Simulation summary

Formula  System  Functional  Remark  Lower limit of log10 of the uptake rate on W(110) over that on HfO2 (150 °C)  Lower limit of log10 of the uptake rate on W(110) over that on HfO2 (250 °C)  Upper limit of log10 of the uptake rate on W(110) over that on HfO2 (150 °C)  Upper limit of log10 of the uptake rate on W(110) over that on HfO2 (250 °C)
pair of bare W(110) and, as its reference, amorphous HfO2 with 6.7 OH/nm²  initial uptake of tetrakis(dimethylamido)hafnium after the inhibitor chlorotrimethylsilane (100 Pa; a full layer wherever it stays), at 10 Pa precursor  transition-state theory on optB88-vdW//r2SCAN+rVV10 (no better than guessing on published processes)  r2SCAN+rVV10 missed its lab check on sticking probabilities; first steps on ideal surfaces, not a film's selectivity; one patch of a glass that a learned potential made; the limits are for a further step that takes 1 s or no time; this approach missed its lab check on selectivity; uptake on HfO2 is rough; uptake on W(110) may be too high  -6.0  -4.7  6.4  4.9